First-principles data

crystal & space group & functional & remark & energy of mixing from CsTlHgS2 and RbTlHgS2 in the P2/c structure [meV/atom] \\
\hline
CsRbTl2Hg2S4 & P2, no. 3 & PET-OMAD-S (machine-learned potential) & doubtful: the cell and its end members may not have kept one structure & 1.044 \\